DFT results

surface obtained by adding 10.2 Cl atoms per nm² to pristine Si(100) with tilted dimers in p(2×2) order, one impact of a neutral 15 eV Ar atom, normal incidence, aimed 0.1 Å from the highest Si atom, on a line passing 1.85 Å from an Cl 1.0 Å above the top and 0.10 Å from an Si at the top, slab at 0 K by RPBE on r2SCAN geometries (remark: not checked against measurements; one trajectory, not a mean) -> E_final − E_initial (relaxed slab + outgoing species at rest vs. untouched slab + free projectile) 1.89 eV